{"formula": "amorphous Ge19Te43S38", "xc": "r2SCAN+rVV10", "remark": "a learned potential made the glass; the alloy has partly unmixed", "density d [g/cc]": 4.28}